AgAlSe2 (space group P-4m2), at 300 K / r2SCAN+rVV10 / lattice thermal conductivity within one 100 nm grain (a) 1.5 W/(m K) / lattice thermal conductivity within one 100 nm grain (b) 1.5 W/(m K) / lattice thermal conductivity within one 100 nm grain (c) 0.66 W/(m K)
InIr<sub>2</sub>Nb<sub>2</sub>Sb (space group #122), 300 K / DFT (r2SCAN) / lattice thermal conductivity within one 100 nm grain (a) 8.3 W/(m K) / lattice thermal conductivity within one 100 nm grain (b) 8.3 W/(m K) / lattice thermal conductivity within one 100 nm grain (c) 7.6 W/(m K)
LaScTe<sub>3</sub> (space group #62), 600 K / r2SCAN+rVV10 / lattice thermal conductivity within one 100 nm grain (a) 0.74 W/(m K) / lattice thermal conductivity within one 100 nm grain (b) 0.59 W/(m K) / lattice thermal conductivity within one 100 nm grain (c) 0.49 W/(m K)
O<sub>2</sub>SYb<sub>2</sub> (space group #164), 600 K / DFT (r2SCAN) / lattice thermal conductivity within one 100 nm grain (a) 5.8 W/(m K) / lattice thermal conductivity within one 100 nm grain (b) 5.8 W/(m K) / lattice thermal conductivity within one 100 nm grain (c) 2.4 W/(m K)
Cd<sub>2</sub>MgO<sub>3</sub> (space group #36), 300 K / DFT (r2SCAN) / lattice thermal conductivity within one 100 nm grain (a) 3.6 W/(m K) / lattice thermal conductivity within one 100 nm grain (b) 4.4 W/(m K) / lattice thermal conductivity within one 100 nm grain (c) 6.6 W/(m K)
perovskite O<sub>3</sub>SmTi, 600 K / r2SCAN+U / lattice thermal conductivity within one 100 nm grain (a) 2.6 W/(m K) / lattice thermal conductivity within one 100 nm grain (b) 2.9 W/(m K) / lattice thermal conductivity within one 100 nm grain (c) 2.6 W/(m K)
CrF<sub>5</sub>Rb<sub>2</sub> (space group #62), 300 K / r2SCAN+U / lattice thermal conductivity within one 100 nm grain (a) 0.70 W/(m K) / lattice thermal conductivity within one 100 nm grain (b) 1.3 W/(m K) / lattice thermal conductivity within one 100 nm grain (c) 0.58 W/(m K)
ClRhTe (space group #12), 300 K / r2SCAN+rVV10 / lattice thermal conductivity within one 100 nm grain (a) 2.0 W/(m K) / lattice thermal conductivity within one 100 nm grain (b) 11 W/(m K) / lattice thermal conductivity within one 100 nm grain (c) 6.1 W/(m K)
Li2MnSnS4 (space group Pc), at 300 K / DFT (r2SCAN) / lattice thermal conductivity within one 100 nm grain (a) 4.2 W/(m K) / lattice thermal conductivity within one 100 nm grain (b) 3.1 W/(m K) / lattice thermal conductivity within one 100 nm grain (c) 3.6 W/(m K)
S<sub>4</sub>Sc<sub>2</sub>Sr (space group #62), 600 K / DFT (r2SCAN) / lattice thermal conductivity within one 100 nm grain (a) 1.3 W/(m K) / lattice thermal conductivity within one 100 nm grain (b) 2.6 W/(m K) / lattice thermal conductivity within one 100 nm grain (c) 1.3 W/(m K)
BiMnIrO6 (space group P42nm), at 600 K / r2SCAN+U (remark: metallic, and in good metals electrons carry most of the heat; the lattice part leaves out scattering by electrons, so may be too high) / lattice thermal conductivity within one 100 nm grain (a) 1.9 W/(m K) / lattice thermal conductivity within one 100 nm grain (b) 1.9 W/(m K) / lattice thermal conductivity within one 100 nm grain (c) 1.5 W/(m K)
CdInSbTe (space group #160), 300 K / r2SCAN+rVV10 / lattice thermal conductivity within one 100 nm grain (a) 2.9 W/(m K) / lattice thermal conductivity within one 100 nm grain (b) 2.9 W/(m K) / lattice thermal conductivity within one 100 nm grain (c) 2.4 W/(m K)